Computed values

We ran SevenNet-l3i5 (machine-learned potential) on CeAu2Ge2 [Fmmm, No. 69] and found that its atomic volume is 21.0 Å³/atom.

We ran r²SCAN on LaCe2Fe3Ge9 [Fmm2, No. 42] and found that its atomic volume is 18.2 Å³/atom.

We ran GGA-PBEsol on Sr8Bi3SbO2 [Amm2, No. 38] and found that its atomic volume is 30.7 Å³/atom.

We ran r²SCAN on WMo10 [C2/m, No. 12] and found that its atomic volume is 15.7 Å³/atom.

We ran r²SCAN on In3Se4 [Fd-3m] and found that its atomic volume is 27.7 Å³/atom.

We ran SevenNet-0 (machine-learned potential) on Al4Ir2CoNi [C2/m, No. 12] (remark: doubtful) and found that its atomic volume is 13.0 Å³/atom.

When AgRh3Ni5 [Fmm2, No. 42] is calculated with HSE, the atomic volume is 13.2 Å³/atom.

When TeSe2 [P-3m1, No. 164] is calculated with rev-vdW-DF2, the atomic volume is 27.0 Å³/atom.

When Mo2Se3Te [C2/m, No. 12] is calculated with optB88-vdW, the atomic volume is 22.9 Å³/atom.

When Mo2CrPdN [P4/mmm, No. 123] is calculated with MACE-MPA-0 (machine-learned potential), the atomic volume is 13.2 Å³/atom.

When ZrPt2S6 [C2/m] is calculated with HSE06+D3, the atomic volume is 20.3 Å³/atom.

We ran LAK on ZrRu2SiGe [I4mm, No. 107] and found that its atomic volume is 16.5 Å³/atom.